formula  symmetry  case  method  result
LuAlO<sub>3</sub> perovskite  -  -  DFT-HSE06  complexity factor of the electrons in HSE06 1; electron mass in HSE06, in the lightest direction 0.41 mₑ; electron mass in HSE06, in the heaviest direction 0.45 mₑ; least vertical distance from the electrons' band to the next, near its edge, in HSE06 0.46 eV; assured complexity factor of the electrons in HSE06 1; assured density-of-states mass of the electrons in HSE06 0.42 mₑ
TaV3C  Pnma  (203) surface  DFT-PBEsol  work function 4.1 eV
Bi<sub>5</sub>Zr<sub>2</sub>O<sub>12</sub>  C2/m  (10-1) slab  r2SCAN+rVV10  surface energy 0.5 J/m²
Pd<sub>3</sub>Al  Pm-3m  -  DFT-r2SCAN  density 9.91 g/cm³; energy above competing phases 50 meV/atom; cohesive energy 4.57 eV/atom; states at Fermi level 0.74 per eV per atom
TaRu<sub>2</sub>Pt  P4/mmm  (110) slab  DFT-r2SCAN  surface energy 3.0 J/m²
Ba<sub>5</sub>MgIr<sub>4</sub>O<sub>18</sub>  P1  -  DFT-r2SCAN  shear modulus 24 GPa; Young's modulus 59 GPa
PrNi  Cmcm  -  r2SCAN, from the Fermi surface  mean plasma frequency 4.33 eV
SmHf<sub>2</sub>Rh<sub>3</sub>  P4/mmm  -  DFT-PBEsol  density 12.44 g/cm³; energy above competing phases 0 meV/atom; states at Fermi level 0.87 per eV per atom
K<sub>24</sub>Ag<sub>7</sub>SbF<sub>48</sub>  P-1  -  DFT-HSE06  calculated band gap 1.5 eV
In<sub>2</sub>HfS<sub>3</sub>  P2<sub>1</sub>/m  -  r2SCAN+rVV10  volume 24 Å³ per atom
Hf4CN  I41md  -  DFT-PBEsol  density 13.19 g/cm³; energy above competing phases 30 meV/atom; states at Fermi level 0.48 per eV per atom
BeAl<sub>2</sub>SiN<sub>4</sub>  Pc  -  DFT-r2SCAN  net moment 0.0 μB per atom